Formula	Symmetry	Case	Theory	Remark	Surface energy σ [J m⁻²]
CsCl-type MnNi (210)	-	-	r2SCAN	-	2.21
Ti2NbPt3Al2Ge	Imm2	(051) surface	r2SCAN	-	1.86
Na<sub>3</sub>SnCl<sub>7</sub> (310)	Cm	-	r2SCAN+rVV10	-	0.16
Sr2Br3F13	P-1	(11-2) surface	r2SCAN	-	0.15
MgMnS<sub>2</sub> (101)	P-4m2	-	r2SCAN	-	0.89
Ag<sub>2</sub>GaAlTe<sub>4</sub> (102)	I-42m	-	r2SCAN	-	0.27
W<sub>2</sub>Si<sub>3</sub>O<sub>12</sub> (100)	Pbcn	-	r2SCAN	-	1.15
SiCF8	P-43m	(310) surface	r2SCAN+rVV10	-	0.04
NiGe4As2	Pnma	(100) surface, no spin	r2SCAN	-	0.56
LaPt<sub>3</sub>Se<sub>4</sub> (110)	Pm-3n	-	r2SCAN+rVV10	-	0.72
Hf2GaSb	P21	(100) surface	r2SCAN+rVV10	-	0.78
Ba2AuP	Fm-3m	(211) surface	r2SCAN+rVV10	-	0.73
Na<sub>4</sub>CaBi<sub>2</sub> (0001)	R-3m	-	r2SCAN+rVV10	-	0.33
CsDySb<sub>2</sub>Te<sub>5</sub> (101)	Pnma	-	r2SCAN+rVV10	-	0.35
TlBaAg<sub>2</sub>Cu<sub>2</sub>Se<sub>4</sub> (021)	Cmm2	-	r2SCAN	-	0.39
Ba<sub>4</sub>Pd<sub>6</sub>Sb<sub>17</sub> (211)	I-43m	-	r2SCAN	perhaps lowered by a distortion	0.10
Be<sub>2</sub>GeSiN<sub>4</sub> (100)	P-4m2	-	r2SCAN	-	2.80
Pt<sub>2</sub>AlSi<sub>3</sub> (112)	P-4m2	-	r2SCAN	-	1.38
CaGdTiTaO<sub>7</sub> (010)	Imma	-	r2SCAN	-	1.50
Zr<sub>6</sub>ON<sub>2</sub> (103)	Pnnm	-	r2SCAN	-	2.02
TlCu<sub>3</sub>In<sub>6</sub>SiTe<sub>13</sub> (21-3)	P1	-	r2SCAN+rVV10	-	0.46
Ca2MgSiF2	P63/mmc	(10-10) surface	r2SCAN	-	0.62
S (31-42)	R-3	-	r2SCAN+rVV10	-	0.17
rock-salt HfN	Fm-3m	(100) surface	r2SCAN	-	1.67
Fe<sub>5</sub>AlSi<sub>4</sub> (111)	P4/mmm	ISPIN = 1	r2SCAN	-	2.53
AgAuIn<sub>2</sub>S<sub>4</sub> (105)	I-42m	-	r2SCAN+rVV10	perhaps lowered by a distortion	0.38
CsKIn<sub>2</sub>Sb<sub>8</sub> (10-1)	P2	-	r2SCAN+rVV10	-	0.41
K<sub>3</sub>BSe<sub>3</sub> (10-12)	P6<sub>3</sub>/m	-	r2SCAN	-	0.22
Sc<sub>2</sub>Ge<sub>2</sub>O<sub>7</sub> (001)	P4<sub>3</sub>2<sub>1</sub>2	-	r2SCAN+rVV10	-	1.34
Cs<sub>4</sub>PrDy<sub>2</sub>BiSeS<sub>7</sub> (0001)	P3m1	-	r2SCAN	-	0.42
BiSbAsTe<sub>3</sub>SI (11-20)	R3m	-	r2SCAN+rVV10	-	0.43
Zn<sub>5</sub>Ga<sub>12</sub>O<sub>2</sub>N<sub>14</sub> (100)	Pm	-	r2SCAN	may be polar	1.66